Calculated properties

| crystal | space group | method | result |
|---|---|---|---|
| ScAg5Zn2 | Amm2 | r2SCAN | reflectance dip wavelength 480 nm; R_min at the reflectivity dip 56 % |
| La₃Pd₃Te₄ | I4̄3d | r2SCAN+rVV10 | 11 component of the elastic stiffness tensor in Voigt notation 124 GPa; 12 component of the elastic stiffness tensor in Voigt notation 61.5 GPa; 44 component of the elastic stiffness tensor in Voigt notation 28.9 GPa |